DFT results

When ZrMoN$_2$ in No. 187 (biaxially strained by +1% in the (0001) plane, cell otherwise fixed) is calculated with vdW-DF-cx, the computed band gap is 0.00 eV.